Simulation summary

Task: estimate the r2SCAN+rVV10 result for SO₂ClF [Pca2₁].
Answer: shortest S–O bond length 1.42 Å, shortest S–F bond length 1.55 Å and shortest S–Cl bond length 1.99 Å

Q: What does r²SCAN give for intermetallic Ca₆Zn₅Al [Cmmm]?
A: The shortest Ca–Zn bond length is 3.11 Å and the shortest Ca–Al bond length is 3.20 Å.

Task: estimate the r²SCAN result for eta-W₃Mn₃C.
Answer: shortest W–C bond length 2.12 Å and shortest Mn–Mn bond length 2.44 Å

Task: estimate the r²SCAN result for intermetallic Fe₅Co₄ [I4/mmm].
Answer: shortest Fe–Co bond length 2.44 Å

Task: estimate the r²SCAN result for ThTiPt4Al2 [R-3m].
Answer: shortest Pt–Al bond length 2.60 Å, shortest Ti–Pt bond length 2.60 Å and shortest Th–Pt bond length 3.06 Å

Task: estimate the r2SCAN+rVV10 result for Rb₃La₂PaSe₆ (rubidium lanthanum protactinium selenide) [C2/m].
Answer: shortest Pa–Se bond length 2.94 Å, shortest La–Se bond length 3.03 Å and shortest Rb–Se bond length 3.41 Å

Task: estimate the r2SCAN+rVV10 result for Yb2Se3 [Fddd].
Answer: shortest Yb–Se bond length 2.80 Å

Q: What does r2SCAN+rVV10 give for CsKCaCl₄ (cesium potassium calcium chloride) [I4mm]?
A: The shortest Ca–Cl bond length is 2.65 Å, the shortest K–Cl bond length is 3.18 Å and the shortest Cs–Cl bond length is 3.26 Å.

Q: What does r2SCAN+rVV10 give for C₁₀H₈Cl₂O₄ [P-1]?
A: The shortest C–H bond length is 1.08 Å, the shortest C–O bond length is 1.21 Å, the shortest C–C bond length is 1.38 Å and the shortest C–Cl bond length is 1.72 Å.

Q: What does r²SCAN give for intermetallic CuAl₈ [I4/mmm]?
A: The shortest Al–Al bond length is 2.72 Å and the shortest Cu–Al bond length is 2.75 Å.

Task: estimate the r²SCAN result for Sc₆Ge₂Te₃S [C2/m].
Answer: shortest Sc–Ge bond length 2.67 Å, shortest Sc–S bond length 2.68 Å and shortest Sc–Te bond length 2.95 Å

Q: What does r²SCAN give for La₄Re₆O₁₉ (lanthanum rhenium oxide) [I23]?
A: The shortest Re–O bond length is 1.98 Å and the shortest La–O bond length is 2.49 Å.